Calculated properties

crystal; case; method; remark; result
surface-hydroxylated (0001) α-Al2O3 (areal density of bridging OH = 15.3 nm⁻²); "C atom (in C6H17HfN2O; bonded to 3 H and N; one of 2 alike) of the adsorbed product of the step O-Hf(NEtMe)3* + H2O → O-Hf(NEtMe)2(OH)* + HNEtMe (earlier: Hf(NEtMe)4 binds at O-H and loses NEtMe as HNEtMe), at a coverage of 0.73/nm²"; r²SCAN on r²SCAN+rVV10 geometries; the product may have lower forms; "net Bader charge of the carbon atom in the ground state 0.42 e; final-state partial charge on C from Bader analysis, including the charge of the core hole -0.74 e; gain in QTAIM electron population of the adsorbate due to the core hole (exaggerates the charge transfer) 0.11; range (max − min) of C 1s shifts over like atoms in the initial-state approximation 0.10 eV"
3C-silicon carbide; substitutional platinum impurity at the carbon site (Pt_C), q = +1, 1 unpaired spin; PBEsol (partly with r²SCAN force constants) + T-matrix; "not checked against measurements; the defect's scattering is probably a little low; a weak resonance can come from the cell's size; leaves out scattering by the defect's spin or reorientation; from a small supercell, whose images affect the defect strongly; rough, as it relaxed to another structure than r2SCAN's; that move may be an artifact of one k-point; rough, as its distortion may be an artifact of one k-point"; phonon frequency at the scattering resonance 2.1 THz
tetragonal (P42/nmc) ZrO2 co-doped with 12.5 at.% Ga and 12.5 at.% Ta (cation basis); stress-free, Zr24Ga4Ta4O64 SQS supercell, one configuration; r²SCAN+rVV10; -; "mean atomic charge of Ga from Bader analysis 2.01 e; mean atomic charge of Zr from Bader analysis 2.69 e; mean atomic charge of Ta from Bader analysis 3.03 e; mean atomic charge of O from Bader analysis -1.32 e"
gaseous TiCl3(O2CH); name: trichloro(formato)titanium; PBE0-D3(BJ)//ωB97X-D3(BJ); not checked against measurements; "first vertical ionization energy 11.08 eV; adiabatic ionization energy (AIE) including structural rearrangement of the cation 10.39 eV; vertical electron affinity 2.30 eV; EA (adiabatic) 2.80 eV; anion vertical electron detachment energy (VEDE) 3.25 eV"
the reaction CH3CH2C(O)CHCHCHCH* + O* → CH3CHC(O)CHCHCHCH* + OH* on Ir(111); -; optB88-vdW//rev-vdW-DF2; "the same calculation in rev-vdW-DF2 missed its lab check; the barrier may be too low, as DFT didn't follow the whole path"; ΔE‡ from the separately adsorbed reactants 0.89 eV
pristine Mo(110); "reaction MoCl5 → MoCl4* + Cl* at a full inhibitor layer of trimethoxy(propyl)silane (bound by Si(nPr)(OMe)3 → SiC5H13O2* + CH2O* + ½ H2; 2.0 per nm²), 1.54 nm² of surface per supercell"; rev-vdW-DF2//r²SCAN+rVV10; "not checked against measurements; the inhibitors move aside, over an unknown barrier"; reaction energy with the products still adsorbed, referenced to the separated reactants -3.59 eV
an extra Mo atom in amorphous W64B20N16; relaxed from the largest voids, mean over sites; PBEsol on r²SCAN geometries; "not checked against measurements; a learned potential made the glass"; heat of solution relative to bulk Mo 0.41 eV
layered hexagonal (held flat) AlN with O on 12.5% of anion sites and compensating vacancies on 4.17% of cation sites; variable-cell relaxation to zero stress, Al46N42O6 supercell; HSE06 on r²SCAN+rVV10 geometries; this method missed its lab check; computed energy gap (counting any defect levels) 4.81 eV